Computed values

Formula  Space group  Case  Method  Isotropic ⁷Li hyperfine coupling a [MHz]  Axial ⁷Li hyperfine coupling b (A∥ = a + 2b) [MHz]  Quadrupole coupling eQVzz/h of ⁷Li [MHz]  Net spin on the atom (in its Voronoi cell) [electrons]
β-Ga₂O₃  -  calcium-lithium pair (Ca_Ga–Liᵢ), charge +1, spin 1/2, on the Ga site with 6 O at a mean 2.00 Å, about C1 symmetry, nucleus: Li with 4 O at 1.74 to 2.26 Å and 3 Ga at 2.34 to 2.54 Å, part of the defect, 5.21 Å from the atom with the most spin  r²SCAN on HSE06 geometries  0.00  0.17  -0.43  0.000
α-GaN  -  lithium-fluorine pair (Li_Ga–Fᵢ), charge -2, spin 1/2, about Cs symmetry, nucleus: Li with 1 F at 1.76 Å and 3 N at 2.01 to 2.06 Å, part of the defect, 2.87 Å from the atom with the most spin  PBEsol on HSE06 geometries  0.79  1.15  -0.28  0.002
rock-salt MgO  -  boron-lithium pair (B_Mg–Li_Mg), charge -1, spin 1/2, about Cs symmetry, nucleus: Li with 6 O at 2.06 to 2.18 Å and 1 B at 2.50 Å, part of the defect, 2.5 Å from the atom with the most spin  PBEsol on HSE06 geometries  5.28  0.68  0.01  0.005
wurtzite AlN  P63mc  Ge on Al's site next to Li on Al's site, charge 0, spin 1/2, about Cs symmetry, nucleus: Li with 4 N at 1.94 to 2.33 Å, part of the defect, 2.33 Å from the atom with the most spin  PBEsol on HSE06 geometries  -2.59  1.95  -0.34  0.024